Computed values

bare Ni(111) surface, ordered monolayer of the carboxylic acid C3H6O2 (R-COOH → RCOO* + ½ H2, R = ethyl), 4.81 × 10¹⁴ molecules/cm², 1 per cell; r2SCAN+rVV10 on rev-vdW-DF2 geometries (remark: not checked against measurements; uncertain by about 0.2 μB); Δμ_spin of the ferromagnetic slab (coated − uncoated) 0.0 μB per molecule
bare Co(0001) surface, ordered monolayer of the sulfonic acid C10H5F17O3S (R-SO3H → RSO3* + ½ H2, R = 1H,1H,2H,2H-perfluorodecyl), 3.81 × 10¹⁴ molecules/cm², 2 per cell; rev-vdW-DF2 (remark: not checked against measurements; uncertain by about 0.2 μB); Δμ_spin of the ferromagnetic slab (coated − uncoated) -0.1 μB per molecule